Computed values

[PET-OMat-S (machine-learned potential)] Fe7Sn [I4/mmm]: formation energy per atom = 0.04 eV atom⁻¹
[PET-OMat-S (machine-learned potential)] Cs2MgClI3 [Immm]: formation energy per atom = -1.62 eV atom⁻¹
[r²SCAN] MoCo7 [P-6m2] (remark: doubtful): formation energy per atom = 0.14 eV atom⁻¹
[TM] TaNb2MoS8 [Pmm2] (remark: doubtful: it includes the strain energy of another functional's geometry): formation energy per atom = -1.11 eV atom⁻¹